DFT results

CH₃-functionalized a-SiO₂ with 4.1 Si-CH₃ sites per nm², C atom (in C11H20O2; bonded to 4 C; one of 2 alike) of reacted 2,2,6,6-tetramethyl-3,5-heptanedione (enol) (turned into C12H23O2 (with CH3 from the slab, on Si)), at a coverage of 0.34/nm² by r²SCAN ΔSCF on r²SCAN+rVV10 geometries (remark: not checked against measurements; one small patch, and a learned potential made the glass; other products may be lower) -> core-level C 1s binding-energy shift (relative to C bonded to 4 C in gaseous Hthd, 1.51, 1.53, 1.54 and 1.54 Å from its heavy neighbours) -1.24 eV, initial-state part of the C 1s shift (relative to C bonded to 4 C in gaseous Hthd, 1.51, 1.53, 1.54 and 1.54 Å from its heavy neighbours) -0.60 eV, final-state (screening) part of the C 1s shift (relative to C bonded to 4 C in gaseous Hthd, 1.51, 1.53, 1.54 and 1.54 Å from its heavy neighbours) -0.64 eV
bare (110) face of tungsten, reaction [C2H3O2]* + HfCp(NMe2)3 → NMe2* + [C2H3O2]Hf(C5H5)(NMe2)2* (HfCp(NMe2)3 = (cyclopentadienyl)tris(dimethylamido)hafnium) at a full inhibitor layer of acetic acid (bound by AcOH → C2H3O2* + ½ H2; 7.4 per nm²), 1.48 nm² slab cell, gas phase at 10 Pa by transition-state theory on r²SCAN+rVV10 (remark: not checked against measurements; from a constrained structure, not a true saddle; the final products' energy is unknown; with estimated vibrations) -> log10 of the net rate per site in s⁻¹, ignoring competing reactions (150 °C) -99.2, log10 of the net rate per site in s⁻¹, ignoring competing reactions (250 °C) -81.6, log10 of the net rate per site in s⁻¹, ignoring competing reactions (350 °C) -69.7
tetragonal (P42/nmc) Hf0.5Zr0.5O2 with Si on 3.12% of the cation sites and uncompensated vacancies on 3.12% of the O sites, stress-free, one quasi-random Zr16Hf15SiO62 cell by PBEsol (remark: the same calculation in r2SCAN+rVV10 missed its lab check) -> mean static permittivity (at fixed strain) 47.5, lowest principal static permittivity (at fixed strain) 22.8, middle principal static permittivity (at fixed strain) 56.9, highest principal static permittivity (at fixed strain) 62.8
thermal atomic layer deposition of WSi₂ from WCl₅, followed by SiCl₄ and then H₂, on the Si-terminated (112) surface of tetragonal WSi₂, doses: 10 Pa for 2 s then 100 Pa for 10 s then 100 Pa for 10 s, with 5 s purges by a mean-field microkinetic model on optB88-vdW//rev-vdW-DF2 (worse than guessing on published processes) (remark: this model missed its lab check; some by-products' volatility is assumed; saturation is unsure, as dense layers rebuild the surface; no growth of WSi2, with solid WCl3 favoured; that may be false, as this functional puts deposition too far uphill) -> net Si growth per cycle (200 °C) 0.00 atoms/nm², net W growth per cycle (200 °C) 0.00 atoms/nm²
amorphous SiCN:H dielectric whose H atomic fraction is 39% (represented by Si₃₆N₂₂C₂₈H₅₄), one triplet O2 molecule, single-cell bottleneck, center-to-nearest-atom distance 2.04 Å in the pristine glass, closest approach 2.20 Å between O and H by r²SCAN+rVV10 (remark: not checked against measurements; the glass is a bond-switching model; the search can miss sites where the gas takes an electron or reacts) -> barrier to permeation (highest point of the easiest path through the glass, relative to the free gas) 0.20 eV, barrier to diffusion (highest point of the easiest path through the glass, relative to the lowest site) 0.43 eV, zero-point correction to the barrier to permeation 0.03 eV
4H-SiC, Al-O pair (Al(Si)–Oᵢ), polytype 4H, quasicubic (k) Si lattice site, defect charge 0, total spin 1/2, point group ≈ Cs by HSE06 -> net spin on all the Al atoms 0.01 electrons, net spin on all the C atoms 0.84 electrons, net spin on all the O atoms 0.08 electrons, net spin on all the Si atoms 0.06 electrons
AlN(101̄0) with 1 ML NH₂ atop surface Al and 1 ML H atop surface N (one per site), band of the antisymmetric N-H stretch of weakly hydrogen-bonded NH2 bonded to Al (3 modes per cell) at the reacting site before the step N-H* + Hf(NEtMe)4 → N-Hf(NEtMe)3* + HNEtMe, supercell cross-section 0.9 nm² by PBEsol (remark: not checked against measurements) -> infrared intensity (per cell, field normal to the surface) 2.4 km/mol
perovskite BaTiO3, (001) film at +3% biaxial strain, space group Amm2 by PBEsol (remark: not checked against measurements) -> lowest zone-center optical phonon (20-atom cell, no LO-TO splitting) 94 cm-1, highest zone-center optical phonon (20-atom cell, no LO-TO splitting) 769 cm-1